DFT results

r2SCAN shifted to the HSE06 gap run on Na3Pu2TiS6 in C2/m finished: calculated absorption edge offset above E_g = 0.27 eV, lowest photon energy with direct absorption coefficient α_dir ≥ 10 μm⁻¹ = 1.82 eV, direct optical absorption coefficient α at λ = 589 nm = 22 per μm, ideal solar conversion efficiency of a 0.5 micron thick PV cell without phonon-assisted absorption = 23.8 %
r2SCAN shifted to the HSE06 gap run on rhombohedral Na3Ag3P2 in No. 166 finished: calculated absorption edge offset above E_g = 0.28 eV, lowest photon energy with direct absorption coefficient α_dir ≥ 10 μm⁻¹ = 1.68 eV, direct optical absorption coefficient α at λ = 589 nm = 35 per μm, ideal solar conversion efficiency of a 0.5 micron thick PV cell without phonon-assisted absorption = 21.4 %
r2SCAN+rVV10 shifted to the HSE06 gap run on Ga2Te5 in I4/m finished: calculated absorption edge offset above E_g = 0.10 eV, lowest photon energy with direct absorption coefficient α_dir ≥ 10 μm⁻¹ = 2.09 eV, direct optical absorption coefficient α at λ = 589 nm = 11 per μm, ideal solar conversion efficiency of a 0.5 micron thick PV cell without phonon-assisted absorption = 27.2 %
r2SCAN shifted to the HSE06 gap run on monoclinic Ag2GeO2F2 in No. 12 finished: calculated absorption edge offset above E_g = 0.64 eV, lowest photon energy with direct absorption coefficient α_dir ≥ 10 μm⁻¹ = 4.19 eV, direct optical absorption coefficient α at λ = 589 nm = 0.00 per μm, ideal solar conversion efficiency of a 0.5 micron thick PV cell without phonon-assisted absorption = 6.4 %
r2SCAN+rVV10 shifted to the HSE06 gap run on monoclinic Cs6HgBr5 in No. 12 finished: calculated absorption edge offset above E_g = 0.03 eV, lowest photon energy with direct absorption coefficient α_dir ≥ 10 μm⁻¹ = 5.02 eV, direct optical absorption coefficient α at λ = 589 nm = 4.0 per μm, ideal solar conversion efficiency of a 0.5 micron thick PV cell without phonon-assisted absorption = 16.9 %
r2SCAN+U shifted to the HSE06 gap run on triclinic Mn3Cr2Nb(PO4)6 in No. 1 finished: calculated absorption edge offset above E_g = 0.01 eV, lowest photon energy with direct absorption coefficient α_dir ≥ 10 μm⁻¹ = 1.55 eV, direct optical absorption coefficient α at λ = 589 nm = 2.3 per μm, ideal solar conversion efficiency of a 0.5 micron thick PV cell without phonon-assisted absorption = 27.6 %
r2SCAN shifted to the HSE06 gap run on tetragonal K2TlNpF8 in No. 119 finished: calculated absorption edge offset above E_g = 0.05 eV, lowest photon energy with direct absorption coefficient α_dir ≥ 10 μm⁻¹ = 2.49 eV, direct optical absorption coefficient α at λ = 589 nm = 7.1 per μm, ideal solar conversion efficiency of a 0.5 micron thick PV cell without phonon-assisted absorption = 21.2 %
r2SCAN shifted to the HSE06 gap run on monoclinic ordered AgTe0.5S0.5 in No. 4 finished: calculated absorption edge offset above E_g = 0.45 eV, lowest photon energy with direct absorption coefficient α_dir ≥ 10 μm⁻¹ = 1.92 eV, direct optical absorption coefficient α at λ = 589 nm = 18 per μm, ideal solar conversion efficiency of a 0.5 micron thick PV cell without phonon-assisted absorption = 19.9 %